HSE06 gives rhombohedral BiAlO$_{3}$ in R3c, #161 an ε$_{∞}$ of 5.21, a refraction index of 2.28, a Δn of 0.048, a reflectivity below the band gap of 0.153 and an electronic polarizability α$_{e}$ of 7.76 Å³ per formula unit.
r2SCAN gives Sr$_{9}$Cu$_{2}$Zn$_{4}$O$_{14}$ in C2/m, #12 (remark: without LO-TO splitting) a top zone-centre optical mode of 659 cm^-1.